Computed values

Within HSE, C_Si-C_Si in 3C-SiC (space group F-43m) (3C, q = +1, S = 1/2, approx. Cs point group) is found to have a spin population summed over all C atoms of 0.94 electrons and a spin population summed over all Si atoms of 0.06 electrons.